When Sr3InO (No. 221) ((001) biaxial strain, ε = -1%) is calculated with SevenNet-l3i5 (machine-learned potential), the strain energy E_s is 1.237 meV/atom and the direction-averaged in-plane stress σ_ip (positive for tension) is -0.698 GPa.
When Hf2SnSiO8 (Cmm2) is calculated with revPBE0, the calculated direct band gap is 5.508 eV.
We ran GGA-PBEsol on ZnInGa (P4/nmm) and found that its mean atomic volume is 19 Å^3/atom.
When AgIn2PSe2 (No. 119) ((001) biaxial strain, ε = +1%) is calculated with HSE06 (remark: without LO-TO splitting), the highest optical phonon frequency at Γ is 313 cm⁻¹.
We ran GFN1-xTB (tight binding) on Ti2N (dititanium nitride) (No. 63) (remark: doubtful: it relaxed to a cell whose proportions differ from the given one's by over 8%) and found that its lowest zone-center optical phonon frequency (negative if imaginary) is 122.1 cm⁻¹.
When Na2ScO6Cl (R-3) is calculated with GGA-PBEsol, the bulk modulus B is 138 GPa.
We ran r²SCAN on MnGa (Cmcm) (+2.4% shear strain between [100] and [010]) and found that its lowest zone-center optical phonon frequency (negative if imaginary) is 78.53 cm⁻¹.
We ran PET-MAD-S 1.6+D3(BJ) (machine-learned potential) on Al4Te2SeS (No. 160) and found that its formation energy from the elements is -0.6 eV atom⁻¹.
When H3SBr (No. 160) (under uniaxial strain of +1.5% in the [1-100] direction) is calculated with BEEF-vdW (remark: doubtful: it relaxed to a cell whose proportions differ from the given one's by over 8%), the calculated direct band gap is 4.468 eV.
When SrCa2P2 (No. 164) is calculated with WC, the harmonic average of the effective mass of holes over crystal directions is 0.661 mₑ.
We ran r²SCAN+rVV10 on Ti3STe5 (No. 156) (lattice parameters set to Hf3STe5 values) (remark: without LO-TO splitting) and found that its highest optical phonon frequency at Γ is 285 cm⁻¹.
We ran r²SCAN on In2Ga2AsP2Sb (P2) (at 2 GPa) and found that its lowest zone-center optical phonon frequency (negative if imaginary) is 55.19 cm⁻¹.